DFT results

1. double perovskite CrSr<sub>2</sub>SbO<sub>6</sub> [I4/m]: r²SCAN+U shifted to the HSE06 gap onset of direct absorption at 1 per μm 3.79 eV, theoretical onset above band gap 0.30 eV, onset of direct absorption at 10 per μm 5.46 eV, direct absorption at 589 nm 0.00 per μm, efficiency of an ideal solar cell 0.5 μm thick by direct absorption 0.5 %
2. Y<sub>11</sub>La [P6/mmm]: DFT (r2SCAN) elastic constant (C11) 70.7 GPa, elastic constant (C12) 25.1 GPa, elastic constant (C13) 16.0 GPa, elastic constant (C33) 77.0 GPa, elastic constant (C44) 16.8 GPa
3. C22H18O8Zn [C2]: r²SCAN+rVV10 gap slope with pressure -136 meV/GPa, theoretical gap slope with log volume 1.63 eV, theoretical least direct gap slope with log volume 1.61 eV, hydrostatic bulk modulus 12.0 GPa
4. MoVTeSe<sub>3</sub> [P3m1]: hybrid DFT (HSE06) theoretical band gap 0.00 eV
5. C<sub>36</sub>H<sub>38</sub> [P-1]: r²SCAN+SOC valence spin splitting 0.00 meV, valence spin splitting coefficient α 0.00 eV Å, conduction spin splitting 0.00 meV, conduction spin splitting coefficient α 0.00 eV Å
6. Mo<sub>5</sub>NbTa<sub>4</sub> [P4/mmm]: DFT (r2SCAN) states at the Fermi level per eV per atom of its element (Ta 5d) 0.37, states at the Fermi level per eV per atom of its element (Nb 4d) 0.40, states at the Fermi level per eV per atom of its element (Mo 4d) 0.56
7. C8H18F6O6P2S2 [R-3m]: r²SCAN+rVV10 distance to the next valence band 0.00 eV
8. U<sub>2</sub>K<sub>2</sub>O<sub>7</sub> [P2<sub>1</sub>/c]: DFT (r2SCAN) electron mass (along b) 3.5 m_e, electron mass (along c) 4.1 m_e